Computed values

r²SCAN gives Al$_4$GaN$_5$ in I$\bar{4}$ an enthalpy of formation of -1.47 eV/atom. r²SCAN gives Y$_3$ZnC in Pm$\bar{3}$m an enthalpy of formation of -0.38 eV/atom. r²SCAN gives ZrRu3O8 in Immm an enthalpy of formation of -1.71 eV/atom. GGA-PBEsol predicts that C11b Cr2Al in I4/mmm has an enthalpy of formation of -0.12 eV/atom. In the lab, it shows a formation enthalpy of -32.7 kJ/mol (C11). PET-OMAD-S (machine-learned potential) predicts that VW$_3$ in P4/mmm has an enthalpy of formation of -0.06 eV/atom. OFR2 predicts that CaAg2Se2 in P-3m1 has an enthalpy of formation of -0.90 eV/atom. MACE-MPA-0 (machine-learned potential) gives YNaSTe in Cmmm an enthalpy of formation of -1.52 eV/atom. MACE-MPA-0 (machine-learned potential) predicts that NbY$_6$O$_{12}$ in R$\bar{3}$ has an enthalpy of formation of -3.49 eV/atom.